GaAl₂As₃ (112̄0) (P3m1), 8.0 Å thin film by DFT (r2SCAN) -> calculated smallest direct gap 1.742 eV
K₂SbNbO₆ (Pm), Hᵢ⁰, 30-atom supercell by DFT-PBEsol -> largest displacement of a host atom 0.237 Å
MgCd2Se3 (P63mc), (10-10) surface, 3.8 Å film by revPBE (remark: doubtful: it includes the strain energy of another functional's geometry) -> surface energy per unit area 0.24 J/m^2
1T-NiTe2 (P-3m1), (10-10) surface, 13.3 Å film by DFT-PBE (remark: doubtful) -> N(E) within ~0.2 eV of E_F 0.594 states/eV per atom
Cu (Fm-3m), (001) surface, 10.7 Å film by MACE-MPA-0 (machine-learned potential) -> surface energy per unit area 1.42 J/m^2 [experiment: Cu (Fm-3m): mean surface energy = 1.72 J/m² (polycrystal)]
MgZn₃Ge₄O₁₂ (C2) by HSE06@PBE -> calculated energy band gap 4.20 eV
yttrium niobate (P2/c), Liᵢ⁰, 24-atom supercell by DFT-PBEsol -> largest displacement of a host atom 0.083 Å
ordered In₀.₆Ga₀.₄As (100) (Imm2), 8.4 Å thin film by DFT (LDA) (remark: doubtful: it includes the strain energy of another functional's geometry) -> surface energy per unit area 0.67 J/m^2